DFT results

Cu2TlSe2 (#139), (100) face, 3.8 Å film by DFT-PBE (remark: doubtful: it includes the strain energy of another functional's geometry) => E_surf 0.4 J/m^2
magnesia (#225), (110) face, 14.9 Å film by DFT (LDA) (remark: doubtful: it includes the strain energy of another functional's geometry) => E_surf 2.5 J/m^2 [experiment: MgO (Fm-3m): mean surface energy 0.957 J/m² (surface free energy, from surface enthalpy and entropy, powder heat capacity calorimetry)]
sodium iron arsenide (#129), (100) face, 5.8 Å film by DFT (LDA) (remark: doubtful) => E_surf 1.3 J/m^2
Ga5P3As2 (#160), (11-20) face, 5.9 Å film by DFT-PBE => E_surf 0.7 J/m^2
SrCdF4 (#166), (11-20) face, 5.9 Å film by MACE-MPA-0 (machine-learned potential) => E_surf 0.6 J/m^2
In3GaTe2Se2 (#5), (100) face, 12.2 Å film by DFT (LDA) (remark: doubtful: it includes the strain energy of another functional's geometry) => E_surf 0.2 J/m^2
HgZnSSe (P3m1), (11-20) surface, 6.1 Å film by DFT-PBEsol => E_surf 0.2 J/m^2
antifluorite diiridium phosphide, (111) face, 9.7 Å film by DFT-r2SCAN (remark: doubtful: it includes the strain energy of another functional's geometry) => E_surf 2.0 J/m^2
beta-silicon nitride, (0001) face, 4.4 Å film by r²SCAN+D3(BJ) (remark: doubtful: it includes the strain energy of another functional's geometry) => E_surf 3.4 J/m^2 [experiment: Si3N4 (phase not stated): mean surface energy 1.8 J/m² (powder, clean, not oxidised)]
TiNbGe4 (#38), (010) face, 3.7 Å film by DFT-PBE => E_surf 1.4 J/m^2
low cristobalite (silicon dioxide), (001) face, 8.7 Å film by DFT (LDA) => E_surf 2.3 J/m^2 [experiment: SiO2 (phase not stated): mean surface energy 0.3 J/m²]
MgZn2S3 (#9), (010) face, 17.2 Å film by DFT-PBEsol (remark: doubtful: it includes the strain energy of another functional's geometry) => E_surf 0.7 J/m^2